| compound | space group | method | result |
|---|---|---|---|
| Hf2Rh2In | P4/mbm | DFT (r2SCAN) | net magnetization 0.00 Bohr magnetons per atom |
| Ca4ZrO6 | C2/m | r²SCAN+rVV10 | density ρ 3.69 g cm⁻³; decomposition energy ΔEd (compound minus competing phases) 77 meV/atom; cohesive energy (E_coh) 6.28 eV/atom |